DFT results

| Crystal | System | Method | Remark | Maximum displacement of oxygen atoms from their ideal sites [Å] |
|---|---|---|---|---|
| superlattice of alternating (001) layers of perovskite CaTiO₃ and CaZrO₃ | 1/1 cation-layer period, stress-free, P21 symmetry | r2SCAN+rVV10 | not checked against measurements | 0.70 |
| SrZrO₃ (perovskite, 8 f.u.) with Nd-for-Sr substitution (×2) and Sr vacancy (×1) | lowest-energy configuration found, zero stress, space group Pm | r2SCAN+rVV10 | not checked against measurements | 0.59 |
| perovskite KTaO3 with 4 Na for K in 8 formula units | one quasi-random cell, stress-free, space group Pmm2 | r2SCAN+rVV10 | not checked against measurements; functionals give different space groups | 0.22 |
| perovskite SrZrO3 with 1 Ge for Zr in 8 formula units | stress-free, space group P-1 | r2SCAN+rVV10 | not checked against measurements | 0.52 |